Q: What does DFT-PBE give for CoAuAs2S2 in P21?
A: The shortest distance between two atoms is 2.298 Å.

Task: estimate the DFT-PBEsol result for ordered Sn0.4Ge0.6Se0.2Te0.8 in Cm, no. 8.
Answer: shortest distance between two atoms 2.570 Å